First-principles data

Compound; Space group; Case; Functional; Remark; Result
Ir; Fm-3m, #225; oxygen-sulfur complex with each atom occupying its own iridium vacancy in an off-centre position, 108-site supercell, 2.11 Å apart, on lattice sites 2.72 Å apart, sharing no host neighbours, O beside 2 Ir, S beside 4 Ir; r²SCAN; -; "shortest S-Ir distance 2.33 Å; displacement of S off the lattice site 0.65 Å"
OH-terminated α-cristobalite SiO2(101) with 4.9 OH nm⁻² as single silanols; -; "reaction O-WF5* + MeOH → O-WF4(OMe)* + HF (co-reactant's ligand exchange; following O-H* + WF6 → O-WF5* + HF; the grafted W is bonded to one O of the surface), 1.63 nm² cell"; transition-state theory on r2SCAN+rVV10; this method missed its lab check on barriers; "log10 of the rate of crossing the barrier in s⁻¹ (from the gas at 1 Torr, per free site, 100 °C) 0.2; log10 of the rate of crossing the barrier in s⁻¹ (from the gas at 1 Torr, per free site, 200 °C) 0.0; log10 of the rate of crossing the barrier in s⁻¹ (from the gas at 1 Torr, per free site, 300 °C) -0.1; log10 of the rate of crossing the barrier in s⁻¹ (from the gas at 1 Torr, per free site, 400 °C) -0.1; log10 of the rate constant of crossing the barrier in s⁻¹ (from the adsorbed state, 100 °C) 0.5; log10 of the rate constant of crossing the barrier in s⁻¹ (from the adsorbed state, 200 °C) 2.5"
Sc_Si in C54-TiSi2(131) (Si/Ti termination, site depth 2.8 Å); -; axes a < b < c; BEEF-vdW on rescaled rev-vdW-DF2 geometries; the same calculation in rev-vdW-DF2 missed its lab check on pure metals; "substitution energy (Sc taken from solid Sc, Si returned to solid Si) 0.98 eV; segregation energy (from the like site 4.6 Å deep, negative if this site is favored) -0.08 eV"
bare Ru(0001); -; band of the antisymmetric C-H stretch of CH2 bonded to O and Ru (one mode per cell) at the reacting site after the step OMe* → H2C=O* + H* (earlier: OMe is adsorbed alone), 1.0 nm² cell; rev-vdW-DF2; the product may have lower forms; mean length of the stretching bonds 1.105 Å
BP (F-43m) at 3.12% Se occupancy of the P site (1.3×10²¹ Se atoms per cm³); -; periodic array of neutral dopants, at the undoped r2SCAN lattice, no spin-orbit coupling; r²SCAN; not checked against measurements; computed band gap of the undoped host 1.411 eV
interstitial H near the HfO2/Si(001) interface; -; 0.2 Å into the Si from interface 1, the upper (001) face of Si against HfO2, bonded to 1 O at charge +1, bonded to 2 Hf at charge -1; HSE06; "one site in one model; its depth differs with its charge"; "net spin moment (charge state -1) 0.00 μB; length of the H atom's shortest bond, to Hf (charge state -1) 2.018 Å; intrinsic atomic orbital (IAO) charge of the H atom (charge state -1) -0.33 e"
zinc-blende BN; -; B vacancy complexed with N-site C, charge 0, spin 1, about C3v symmetry, nucleus: N with 3 B at 1.53 Å, with the most spin, mean of 3 alike; PBEsol on HSE06 geometries; -; "isotropic ¹⁴N hyperfine coupling a 17.8 MHz; axial ¹⁴N hyperfine coupling b (A∥ = a + 2b) 12.3 MHz; quadrupole coupling eQVzz/h of ¹⁴N 1.48 MHz; net spin on the atom (in its Voronoi cell) 0.473 electrons"
adsorbate-free Al (111) facet; -; "Pt atom (in C3H9Pt; bonded to 3 C, and to 4 Al of the surface) of reacted Pt(MeCp)Me3 (split into C3H9Pt (on Al) and C6H7 (on Al)), coverage 0.91 per nm²"; RPBE ΔSCF on r2SCAN+rVV10 geometries; "not checked against measurements; other products may be lower; less sure for a transition metal in a compound"; core-level Pt 4f7/2 binding-energy shift (relative to Pt bonded to 8 C in gaseous Pt(MeCp)Me3, after adding the adsorbate-free surface's work function) -2.06 eV
amorphous In-Ga oxide (In:Ga = 1:5); -; "O atom (bonded to 1 In and 2 Ga; 3.69 Å from the defect) at an O vacancy (charge +2; the missing O was bonded to 4 Ga; nearest metals Ga at 2.1 Å, Ga at 2.3 Å, Ga at 2.4 Å, Ga at 2.7 Å and Ga at 3.1 Å)"; HSE06 on r2SCAN geometries; "such values missed their lab check; a learned potential made the glass; includes a lasting rearrangement of the glass"; quadrupole coupling C_Q of ¹⁷O 6.17 MHz
rhombohedral BaTiO3; -; Mo at an interstitial site; HSE06; "a lower state may be missing; the guest may have taken a host atom's site; a further charge may be stable; this method missed its lab check"; highest stable charge 6 e
InAs; -; In-site Sr; HSE06; "unreliable, as a larger cell changes the relaxation energy greatly; this method missed its lab check on levels"; relaxation energy (hole capture at charge -1) 0.26 eV
bixbyite La2O3; -; Ar at an interstitial site; r²SCAN; -; "distance from the Ar atom to its nearest neighbour, O (charge 0) 2.76 Å; distance from the Ar atom to its nearest neighbour, O (charge -1) 2.73 Å"
NbP; I4_1md, #109; unsupported (112) film with a thickness of 1.09 nm, made, 10 atomic layers, unlike faces with the top one Nb-terminated, with 3.4 N atoms/nm² adsorbed in an ordered layer on the top face; RPBE on rescaled r2SCAN geometries; this method missed its lab check on elements' work functions; work function (mean of the top and bottom faces) 4.35 eV
glassy TiO2; -; reaction Ti-O + HCl → Ti-Cl + H-O of one molecule with one Ti-O bond, at one 1.92 Å bond picked as typical, with the attacked Ti bonded to 6 O, and the leaving O to 3 Ti at angles of 102° and 160° to the bond; PBE0-D3(BJ) on r2SCAN+rVV10 geometries; "a learned potential made the glass; the molecule splits at another bond first; the attacked bond doesn't fully break"; computed gap of the cell at Γ (in the product) 4.65 eV
initially bare cubic TaN(100), then modified (N replaced by O: 5.2 per nm²); -; recoil ejection of N from the surface, kick along the outward normal to the N atom, which has 4 N-Ta bonds to the surface and lies 2.38 Å below the highest atom, 0.77 nm² cell at 0 K; r²SCAN; -; "mean length of its N-Ta bonds to the surface (before the kick) 2.08 Å; Bader charge of the kicked N (before the kick) -1.64 e; mean Bader charge of the Ta bonded to it (before the kick) 1.53 e"
CoCl2 adsorbed on Al/Co-terminated CoAl(110) precovered with 3.3 CH3CH(CH2)CH3 per nm²; -; 0.91 nm² cell; RPBE//rev-vdW-DF2; the same calculation in rev-vdW-DF2 missed its lab check on clean surfaces; adsorption energy (negative if bound) -1.48 eV